Calculated properties

Crystal, Space group, Functional, Remark, Formation energy from the elements [eV per atom], experimental value
Ga3Al2As5, Cm, DFT (PBEsol), -, -0.36, -
In₂Ga₄As₅P, Cm, SevenNet-l3i5 (machine-learned potential), -, -0.31, -
V₂WTi, Fm-3m, SevenNet-0 (machine-learned potential), -, -0.14, -
ordered Ta₀.₅Nb₀.₅AsP, Cm, LAK, doubtful: it includes the strain energy of another functional's geometry, -0.53, -
ordered Al₁.₅In₄.₅S₇, Pm, r2SCAN meta-GGA, doubtful: it includes the strain energy of another functional's geometry, -0.76, -
In3NP2, P3m1, r2SCAN+rVV10, doubtful: it includes the strain energy of another functional's geometry, -0.12, -
ordered Hf₀.₅Zr₀.₅Cl₄, P2, DFT (PBEsol), doubtful: it includes the strain energy of another functional's geometry, -1.93, -
spinel ZnGa2O4, Fd-3m, MACE-MPA-0 (machine-learned potential), -, -1.94, -
RuCuAl₄, R-3m, SevenNet-l3i5 (machine-learned potential), -, -0.31, -
monoclinic KO₃Cl, -, DFT (PBEsol), -, -0.85, formation enthalpy -397.73 kJ/mol (298.15 K)
BiSbAs₂O₈, Pm, r2SCAN+D4, -, -1.43, -
YSc₃AlN₅, Cm, SevenNet-0 (machine-learned potential), -, -1.68, -